Simulation summary

Task: estimate the DFT-r2SCAN result for ScTi2Tc4 (R-3m).
Answer: magnetic moment 0.00 μ_B/atom

Task: estimate the DFT-r2SCAN result for orthorhombic calcium scandium oxide CaSc3O5 (Cmcm).
Answer: magnetic moment 0.00 μ_B/atom

Task: estimate the r2SCAN+rVV10 result for rhombohedral tantalum sulfide TaS (R-3m).
Answer: magnetic moment 0.00 μ_B/atom

Task: estimate the DFT-r2SCAN result for orthorhombic Ti2Ge3As (Amm2).
Answer: magnetic moment 0.00 μ_B/atom

Task: estimate the r2SCAN+rVV10 result for hexagonal potassium zinc nitride K3Zn6N5 (P63/mmc).
Answer: magnetic moment 0.00 μ_B/atom

Q: What does DFT-r2SCAN give for tetragonal In3Mg2AgLi2S8 (P-4)?
A: The magnetic moment is 0.00 μ_B/atom.

Q: What does DFT-r2SCAN give for Pt12Ge5 (I4/m)?
A: The magnetic moment is 0.00 μ_B/atom.

Task: estimate the DFT-r2SCAN result for hexagonal Ti2ScGeN2 (P63mc).
Answer: magnetic moment 0.00 μ_B/atom

Task: estimate the r2SCAN+rVV10 result for CdBeTe2 (Pca21).
Answer: magnetic moment 0.00 μ_B/atom

Task: estimate the r2SCAN+U+rVV10 result for monoclinic sodium nickel cobalt oxide NaNiCoO4 (C2/m).
Answer: magnetic moment 0.00 μ_B/atom

Q: What does DFT-r2SCAN give for L12 Al3Hf?
A: The magnetic moment is 0.00 μ_B/atom.

Q: What does DFT-r2SCAN give for Ca3NiP2 (Pnma)?
A: The magnetic moment is 0.00 μ_B/atom.

Q: What does r2SCAN+rVV10 give for monoclinic rubidium tin arsenide RbSn2As2 (C2/m)?
A: The magnetic moment is 0.00 μ_B/atom.

Q: What does r2SCAN+U give for orthorhombic scandium tungsten oxide Sc2WO6 (Pbcn)?
A: The magnetic moment is 0.00 μ_B/atom.

Q: What does DFT-r2SCAN give for tetragonal NbSc2Ba5O9Br2 (P4mm) (remark: the magnetic order is undecided)?
A: The magnetic moment is 0.04 μ_B/atom.

Q: What does r2SCAN+rVV10 give for orthorhombic Ti7C4Bi3 (Immm) (remark: the magnetic order is undecided)?
A: The magnetic moment is 0.07 μ_B/atom.

Q: What does r2SCAN+rVV10 give for tetragonal barium indium selenide BaInSe (P4/nmm)?
A: The magnetic moment is 0.00 μ_B/atom.

Task: estimate the r2SCAN+rVV10 result for monoclinic GaCa2SbO6 (P21/c).
Answer: magnetic moment 0.00 μ_B/atom

Q: What does r2SCAN+rVV10 give for monoclinic CsSi3P3 (C2/m)?
A: The magnetic moment is 0.00 μ_B/atom.

Q: What does DFT-r2SCAN give for NpHO (R-3m)?
A: The magnetic moment is 0.00 μ_B/atom.

Task: estimate the vdW-DF-cx result for GeAs (P-6m2).
Answer: magnetic moment 0.00 μ_B/atom

Task: estimate the DFT-r2SCAN result for orthorhombic Th-Mn compound Th3Mn (Cmcm).
Answer: magnetic moment 0.00 μ_B/atom

Q: What does DFT-r2SCAN give for monoclinic Ba9As2Se6 (C2/m)?
A: The magnetic moment is 0.00 μ_B/atom.

Q: What does DFT-r2SCAN give for hexagonal lanthanum zinc silicide LaZnSi (P-6m2)?
A: The magnetic moment is 0.00 μ_B/atom.

Q: What does DFT-r2SCAN give for tetragonal Pm31CaN31S (I4mm) (remark: 4f moments left out)?
A: The magnetic moment is 0.00 μ_B/atom.

Task: estimate the r2SCAN+rVV10 result for monoclinic Sn6InCd6Ag14GdTe14Se14 (C2) (remark: the magnetic order is undecided).
Answer: magnetic moment 0.12 μ_B/atom

Q: What does DFT-r2SCAN give for orthorhombic RhGaSiO5 (Pnnm)?
A: The magnetic moment is 0.00 μ_B/atom.

Q: What does r2SCAN+rVV10 give for Hg3Cd4O6(OH)Cl (P2/m)?
A: The magnetic moment is 0.00 μ_B/atom.

Task: estimate the DFT-PBEsol result for monoclinic Ba2Ge2C3 (C2/m).
Answer: magnetic moment 0.00 μ_B/atom

Task: estimate the DFT-r2SCAN result for tetragonal tin germanide Sn5Ge (P42/n).
Answer: magnetic moment 0.00 μ_B/atom

Q: What does DFT-r2SCAN give for orthorhombic Mn-Rh-Pd-Hg compound Mn4Rh3Pd2Hg3 (Pmmm)?
A: The magnetic moment is 0.00 μ_B/atom.

Task: estimate the HSEsol result for Ba12Zn11Zr2SnS28 (Fmm2).
Answer: magnetic moment 0.00 μ_B/atom